Calculations on a sheet of Hf2VSe3Te3 in Cm (2 layers) with vdW-DF-cx yield a net magnetization of 0.16 Bohr magnetons per atom.